Computed values

Calculations on the decomposition of surface-bound CH₂CH₂OH to surface-bound CHCH₂OH and hydrogen adatom on Ir(111) with harmonic transition-state theory on rev-vdW-DF2 (remark: this method missed its lab check on barriers) yield a 200 °C forward rate constant, log10(k/s⁻¹) of 9.4, a 300 °C forward rate constant, log10(k/s⁻¹) of 10.0, a 400 °C forward rate constant, log10(k/s⁻¹) of 10.5 and a log10 kb (s⁻¹ per site, unit coverages) at 300 °C of 7.7. Calculations on the reaction MoO(acac)2* → MoO(acac)* + acac* on Mo(321) (acac: acetylacetonate) with harmonic transition-state theory on RPBE//rev-vdW-DF2 yield a 200 °C forward rate constant, log10(k/s⁻¹) of 6.0, a 300 °C forward rate constant, log10(k/s⁻¹) of 7.2, a 400 °C forward rate constant, log10(k/s⁻¹) of 8.1 and a log10 kb (s⁻¹ per site, unit coverages) at 300 °C of -7.7. With harmonic transition-state theory on optB88-vdW//rev-vdW-DF2, we obtain for the reaction HBr* + O* → OH* + Br* on Si-terminated tetragonal MoSi₂(112) (remark: the same calculation in rev-vdW-DF2 missed its lab check on barriers; the surface itself rearranges) a log10 of the forward reaction rate per site in s⁻¹ at unit coverages and 200 °C of 12.2, a log10 of the forward reaction rate per site in s⁻¹ at unit coverages and 300 °C of 12.0, a log10 of the forward reaction rate per site in s⁻¹ at unit coverages and 400 °C of 12.0 and a log10 kb (s⁻¹ per site, unit coverages) at 300 °C of -1.5. With harmonic transition-state theory on RPBE//rev-vdW-DF2, we obtain for the reaction Ru(chd)(CO)3* → Ru(CO)3* + chd* on Ru(10-11) (chd: 1,3-cyclohexadiene) (remark: the saddle has no imaginary mode on a rigid slab; the barrier may be too low, as DFT didn't follow the whole path; an earlier saddle may be higher) a 200 °C forward rate constant, log10(k/s⁻¹) of 10.9, a 300 °C forward rate constant, log10(k/s⁻¹) of 11.2, a 400 °C forward rate constant, log10(k/s⁻¹) of 11.4 and a log10 of the fraction of gas-phase collisions with the surface that lead to reaction at 300 °C of 0.0. With harmonic transition-state theory on RPBE//rev-vdW-DF2, we obtain for the step in which adsorbed AlH₂ and adsorbed CoCl₂ react to give adsorbed AlH₂Cl and adsorbed CoCl on Al/Co-terminated CoAl(110) (remark: the saddle is only one stage's, and another may be higher; DFT didn't follow the whole path) a log10 of the forward reaction rate per site in s⁻¹ at unit coverages and 200 °C of 13.0, a log10 of the forward reaction rate per site in s⁻¹ at unit coverages and 300 °C of 13.1 and a log10 of the forward reaction rate per site in s⁻¹ at unit coverages and 400 °C of 13.1. With harmonic transition-state theory on rev-vdW-DF2, we obtain for the reaction Rh(acac)(cod)* + O* → Rh(acac)* + cyclo[CH(O)CH2CH2CHCHCH2CH2CH]* on Rh(211) (acac: acetylacetonate, cod: 1,5-cyclooctadiene) (remark: this method missed its lab check on barriers; the saddle is only one stage's, and another may be higher; a much lower path may exist; DFT didn't follow the whole path) a log10 of the forward reaction rate per site in s⁻¹ at unit coverages and 200 °C of -16.6, a log10 of the forward reaction rate per site in s⁻¹ at unit coverages and 300 °C of -11.5, a log10 of the forward reaction rate per site in s⁻¹ at unit coverages and 400 °C of -8.0 and a log10 kb (s⁻¹ per site, unit coverages) at 300 °C of -15.5.